Computed values

formula, case, functional, remark, longitudinal force constant Φ_L(Fe–B) for the 2 B atoms nearest to Fe [eV/Å²], k_stretch(Fe–B) for the 3rd–4th nearest B [eV/Å²], Fe–N stretching force constant for the nearest N atom [eV/Å²], Fe–N stretching force constant for the 2nd nearest N atom [eV/Å²], Fe–N bond-stretching force constant k (3rd closest N atom) [eV/Å²], bond-stretching force constant k between Fe and its 4th through 6th closest N atoms [eV/Å²]
cubic BN, "iron at an interstitial site, net charge: +1, unpaired electrons: 1", HSE06, "from a small supercell, whose images affect the defect strongly; rough, as a distortion around the defect is nearly unstable", 20.0, 17.7, 21.6, 19.8, 17.6, 13.7